| Compound | Symmetry | Case | Theory | Remark | Result |
|---|---|---|---|---|---|
| TaMo$_3$N$_4$ | C2/m, no. 12 | - | DFT (r2SCAN) | - | density of states within about 0.2 eV of the Fermi energy 0.407 states/eV per atom |
| InTi$_2$S$_4$I | P4/mmm, no. 123 | - | DFT (PBE) | - | density of states within about 0.2 eV of the Fermi energy 0.804 states/eV per atom; Hill-averaged shear modulus G$_H$ 13.03 GPa; VRH Young's modulus 36.12 GPa; C11 76.31 GPa; C12 63.40 GPa; C13 36.82 GPa |
| ordered RuGe$_{0.5}$Si$_{0.5}$ | P4/mmm, no. 123 | under biaxial strain of -2% in the (110) plane | revTPSS | - | density of states within about 0.2 eV of the Fermi energy 0.151 states/eV per atom |
| delta2-MoN | - | uniaxial strain ∥ [1-100]: -1.5% | DFT (PBE) | - | density of states within about 0.2 eV of the Fermi energy 0.487 states/eV per atom; ⟨v$_F$⟩ 6.729 10⁵ m/s; total energy per atom referenced to zero strain 3.397 meV per atom; longitudinal stress in uniaxial tension (+) or compression (−) -7.342 GPa |
| TiAs | Fm-3m, no. 225 | under biaxial strain of -4.5% in the (001) plane, other dimensions fixed | DFT (r2SCAN) | - | density of states within about 0.2 eV of the Fermi energy 0.666 states/eV per atom; ⟨v$_F$⟩ 5.019 10⁵ m/s; total energy per atom referenced to zero strain 87.85 meV per atom; average in-plane stress (tensile positive) -19.91 GPa |
| ScVBr6 | P-31m | -1% uniaxial strain along [1-100] | rVV10 | - | density of states within about 0.2 eV of the Fermi energy 0.731 states/eV per atom; spin polarization around the Fermi energy 100 %; largest local magnetic moment (spin contribution) 1.825 μ_B; total energy per atom referenced to zero strain 0.259 meV per atom; longitudinal stress in uniaxial tension (+) or compression (−) -0.240 GPa |
| Cr$_2$PI | P3m1, no. 156 | - | rev-vdW-DF2 | - | density of states within about 0.2 eV of the Fermi energy 0.746 states/eV per atom; ⟨v$_F$⟩ 1.376 10⁵ m/s |
| ordered Sn$_{0.5}$Ge$_{1.5}$Pb | I-4m2, no. 119 | under biaxial strain of +1.5% in the (001) plane | DFT (PBE) | - | density of states within about 0.2 eV of the Fermi energy 0.165 states/eV per atom; total energy per atom referenced to zero strain 2.226 meV per atom; average in-plane stress (tensile positive) 0.786 GPa |
| rutile VO2 | P42/mnm | +3% uniaxial strain along [100], other dimensions held | DFT (LDA) | - | density of states within about 0.2 eV of the Fermi energy 0.688 states/eV per atom; spin polarization around the Fermi energy 47.78 %; largest local magnetic moment (spin contribution) 0.856 μ_B |
| Li2Mg3As2Se | P4/mmm | - | DFT (PBEsol) | - | density of states within about 0.2 eV of the Fermi energy 0.200 states/eV per atom |
| ordered Si$_{0.5}$Ge$_{0.5}$ | Iba2, no. 45 | - | DFT (r2SCAN) | - | density of states within about 0.2 eV of the Fermi energy 0.074 states/eV per atom |
| HfTaC$_2$ | R-3m, no. 166 | - | DFT (PBEsol) | - | density of states within about 0.2 eV of the Fermi energy 0.276 states/eV per atom; ⟨v$_F$⟩ 7.485 10⁵ m/s |
| Ta$_2$NbC$_3$ | I4/mmm, no. 139 | +4.5% [100]/[001] shear strain | PW91 | - | density of states within about 0.2 eV of the Fermi energy 0.288 states/eV per atom |
| ZnB₂CSi | #31 | - | DFT (LDA) | - | density of states within about 0.2 eV of the Fermi energy 0.112 states/eV per atom |
| LaRh$_3$Ga$_2$ | P6/mmm, no. 191 | under biaxial strain of -1% in the (0001) plane | DFT (PBE) | doubtful: the k-mesh, or the interpolation on it, may be too coarse | density of states within about 0.2 eV of the Fermi energy 0.594 states/eV per atom |
| RhPtAl$_2$ | P4/mmm, no. 123 | under biaxial strain of -1.5% in the (001) plane | PW91 | - | density of states within about 0.2 eV of the Fermi energy 0.521 states/eV per atom; ⟨v$_F$⟩ 4.742 10⁵ m/s; total energy per atom referenced to zero strain 6.180 meV per atom; average in-plane stress (tensile positive) -3.655 GPa |
| TaCrMo$_2$P$_4$ | Pmm2, no. 25 | - | DFT (r2SCAN) | - | density of states within about 0.2 eV of the Fermi energy 0.436 states/eV per atom |
| gamma′-Fe$_4$C | Pm-3m, no. 221 | uniaxial strain ∥ [111]: +3% | RPBE | - | density of states within about 0.2 eV of the Fermi energy 1.059 states/eV per atom; spin polarization around the Fermi energy -63.26 %; largest local magnetic moment (spin contribution) 3.053 μ_B |
| HfNbCN | R3m, no. 160 | - | PW91 | - | density of states within about 0.2 eV of the Fermi energy 0.329 states/eV per atom; ⟨v$_F$⟩ 6.701 10⁵ m/s |
| HfWN$_2$ | P-6m2, no. 187 | under biaxial strain of +4.5% in the (0001) plane | optB88-vdW | - | density of states within about 0.2 eV of the Fermi energy 0.443 states/eV per atom; ⟨v$_F$⟩ 3.448 10⁵ m/s; total energy per atom referenced to zero strain 66.83 meV per atom; average in-plane stress (tensile positive) 20.31 GPa |
| RbNbNCl | P-6m2, no. 187 | - | DFT (r2SCAN) | doubtful: the k-mesh, or the interpolation on it, may be too coarse | density of states within about 0.2 eV of the Fermi energy 0.574 states/eV per atom |
| AuAg$_2$AsS$_4$ | P-42m, no. 111 | - | DFT (LDA) | doubtful | density of states within about 0.2 eV of the Fermi energy 0.286 states/eV per atom |
| WP2 | Cmc21 | - | DFT (PBE) | - | density of states within about 0.2 eV of the Fermi energy 0.181 states/eV per atom |
| C15 CaAl$_2$ | - | - | DFT (PBEsol) | - | density of states within about 0.2 eV of the Fermi energy 0.455 states/eV per atom; direction-averaged Drude plasma frequency 5.883 eV; directionally averaged resistivity–mean free path product 11.36 10⁻¹⁶ Ω m² |
| Zr$_2$AgNi | P4/mmm, no. 123 | - | WC | - | density of states within about 0.2 eV of the Fermi energy 1.126 states/eV per atom; ⟨v$_F$⟩ 3.830 10⁵ m/s |
| LiNiO$_2$ | P4/mmm, no. 123 | lattice parameters set to LiTiO$_2$ values | LAK | - | density of states within about 0.2 eV of the Fermi energy 0.414 states/eV per atom; ⟨v$_F$⟩ 3.538 10⁵ m/s; spin polarization around the Fermi energy -16.63 % |
| Li$_2$HfTa | Pmm2, no. 25 | - | DFT (r2SCAN) | - | density of states within about 0.2 eV of the Fermi energy 0.591 states/eV per atom; ⟨v$_F$⟩ 4.813 10⁵ m/s |
| ZrWN$_2$ | R-3m, no. 166 | - | WC | - | density of states within about 0.2 eV of the Fermi energy 0.455 states/eV per atom |
| WRu$_4$Ir | Amm2, no. 38 | - | revTPSS | - | density of states within about 0.2 eV of the Fermi energy 0.815 states/eV per atom |
| Ba2SnPbO6 | P4/mmm | - | DFT (PBE) | doubtful | density of states within about 0.2 eV of the Fermi energy 0.060 states/eV per atom |
| Cu4Al3 | C2/m | - | DFT (LDA) | - | density of states within about 0.2 eV of the Fermi energy 0.254 states/eV per atom |
| Sr$_2$TiNbO$_6$ | P4/mmm, no. 123 | - | RPBE | doubtful: the k-mesh, or the interpolation on it, may be too coarse | density of states within about 0.2 eV of the Fermi energy 0.209 states/eV per atom |